Crystal & Symmetry & Case & Theory & Result \\
\hline
Fe2P-type Pt2Ge & P-62m, no. 189 & (11-21) slab & the study of adsorption in BEEF-vdW (on RPBE's structures) & Bayesian error estimate σ for the adsorption energy of oxygen (BEEF-vdW) 0.22 eV; standard deviation σ_BEEF of the binding energy of adsorbed CO 0.19 eV; BEEF-vdW ensemble uncertainty in the adsorption energy difference between O and CO 0.32 eV \\
Zr2AlN MAX phase & - & (0001) slab, slab: large & the study of adsorption in BEEF-vdW (on RPBE's structures) & Bayesian error estimate σ for the adsorption energy of oxygen (BEEF-vdW) 0.38 eV \\
Sc5Sb3S & P6_3/mcm, no. 193 & (11-22) slab & the study of adsorption in BEEF-vdW (on RPBE's structures) & Bayesian error estimate σ for the adsorption energy of oxygen (BEEF-vdW) 0.43 eV \\
SrAuGa6 & P4/mmm, no. 123 & (001) slab, slab: large & the study of adsorption in BEEF-vdW (on RPBE's structures) & Bayesian error estimate σ for the adsorption energy of oxygen (BEEF-vdW) 0.35 eV \\
Ti6CN2 & P42/mnm & (110) surface & the study of adsorption in BEEF-vdW (on RPBE's structures) & Bayesian error estimate σ for the adsorption energy of oxygen (BEEF-vdW) 0.27 eV \\
HfTa2N4 & Cmcm & (023) surface & the study of adsorption in BEEF-vdW (on RPBE's structures) & Bayesian error estimate σ for the adsorption energy of oxygen (BEEF-vdW) 0.23 eV \\
Pd4InAs & Pmc2_1, no. 26 & (001) slab, slab: large & the study of adsorption in BEEF-vdW (on RPBE's structures) & Bayesian error estimate σ for the adsorption energy of oxygen (BEEF-vdW) 0.18 eV; standard deviation σ_BEEF of the binding energy of adsorbed CO 0.13 eV; BEEF-vdW ensemble uncertainty in the adsorption energy difference between O and CO 0.24 eV \\
YAg2In & Fm-3m & (110) surface & the study of adsorption in BEEF-vdW (on RPBE's structures) & Bayesian error estimate σ for the adsorption energy of oxygen (BEEF-vdW) 0.29 eV \\
TiMnPt2 & P4/mmm, no. 123 & (111) slab & the study of adsorption in BEEF-vdW (on RPBE's structures) & Bayesian error estimate σ for the adsorption energy of oxygen (BEEF-vdW) 0.18 eV; Bayesian error estimate σ for the adsorption energy of nitrogen (BEEF-vdW) 0.22 eV; BEEF-vdW ensemble standard deviation of E_ads(N) − E_ads(O) 0.22 eV \\
half-Heusler LuPtSb & F-43m, no. 216 & (110) slab & the study of adsorption in BEEF-vdW (on RPBE's structures) & Bayesian error estimate σ for the adsorption energy of oxygen (BEEF-vdW) 0.44 eV; standard deviation σ_BEEF of the binding energy of adsorbed OOH 0.45 eV; BEEF-vdW ensemble uncertainty in the adsorption energy difference between O and OOH 0.24 eV \\
Fe6BP & C2, no. 5 & (20-1) slab & the study of adsorption in BEEF-vdW (on RPBE's structures) & Bayesian error estimate σ for the adsorption energy of oxygen (BEEF-vdW) 0.23 eV \\
ordered Hf0.5Ti0.5N & R-3m, no. 166 & (10-14) slab & the study of adsorption in BEEF-vdW (on RPBE's structures) & Bayesian error estimate σ for the adsorption energy of oxygen (BEEF-vdW) 0.44 eV \\
AlB2-type TaB2 & P6/mmm & (0001) surface, slab: large & the study of adsorption in BEEF-vdW (on RPBE's structures) & Bayesian error estimate σ for the adsorption energy of oxygen (BEEF-vdW) 0.31 eV \\
Sc3Te2Se2 & C2/m, no. 12 & (001) slab & the study of adsorption in BEEF-vdW (on RPBE's structures) & Bayesian error estimate σ for the adsorption energy of oxygen (BEEF-vdW) 0.53 eV \\
Zr4Co2N & Fd-3m, no. 227 & (111) slab & the study of adsorption in BEEF-vdW (on RPBE's structures) & Bayesian error estimate σ for the adsorption energy of oxygen (BEEF-vdW) 0.24 eV \\
ScRhSb & F-43m, no. 216 & (110) slab, slab: large & the study of adsorption in BEEF-vdW (on RPBE's structures) & Bayesian error estimate σ for the adsorption energy of oxygen (BEEF-vdW) 0.30 eV \\